Calculated properties

DFT (PBE) run on Ge7Si5 (Cm) finished: G_VRH = 53.59 GPa, aggregate Young's modulus Y (VRH) = 128.9 GPa, Poisson's ratio ν_H in the Hill approximation = 0.203, empirically predicted hardness H_V = 8.093 GPa
DFT (PBEsol) run on m-NbLaO4 finished: G_VRH = 53.51 GPa, aggregate Young's modulus Y (VRH) = 140.8 GPa, Poisson's ratio ν_H in the Hill approximation = 0.316, isotropic aggregate V_P = 5.739 km/s, polycrystalline transverse sound velocity = 2.979 km/s, Debye temperature from elastic wave velocities = 416.1 K
SevenNet-l3i5 (machine-learned potential) run on AgLi3H4F8 (R-3m) finished: G_VRH = 11.94 GPa, aggregate Young's modulus Y (VRH) = 32.69 GPa, c11 = 54.00 GPa, c12 = 25.45 GPa, c13 = 30.92 GPa, c33 = 115.4 GPa
MACE-MPA-0 (machine-learned potential) run on Ta3NbP4 (C2) finished: G_VRH = 126.8 GPa, aggregate Young's modulus Y (VRH) = 317.2 GPa, maximum zone-centre vibrational frequency of the computational cell = 322.7 cm⁻¹, NbP–TaP mixing energy (I41md endmembers as reference) = -0.335 meV/atom, Poisson's ratio ν_H in the Hill approximation = 0.251, isotropic aggregate V_P = 6.118 km/s